Computed values

[r2SCAN on r2SCAN+rVV10 geometries] dimerized Si(100) (2×1) fully covered by NH2/H pairs, one per dimer, with the NH2 groups in line along one side of the row, Si atom (bonded to 4 Cl, and to N of the surface) of intact adsorbed SiCl4, coverage 0.85 per nm² (remark: less sure, as electrons probably drifted into a level that the hole pulls down): Bader charge of Si with the core hole (hole charge included) = 2.17 e, ΔN_Bader of the adsorbate (core-hole state minus ground state, overestimates charge transfer) = 0.39